r2SCAN+rVV10 gives Sr3CaS4 (P4/mmm) (at 600 K) a lattice contribution to the thermal conductivity along a within one grain of size 100 nm of 3.2 W m-1 K-1, a κL along b in a single 100 nm grain of 3.2 W m-1 K-1 and a single-grain lattice thermal conductivity κl (c axis, 100 nm grain) of 2.1 W m-1 K-1. HSE06 hybrid DFT predicts that AlGaTe4Zn (I-4) has an electronic dielectric constant of 7.79, a refractive index of 2.79, a birefringence of 0.026, a normal-incidence reflectance below the band gap of 0.223 and an electronic polarisability of 35.1 Å³ per formula unit.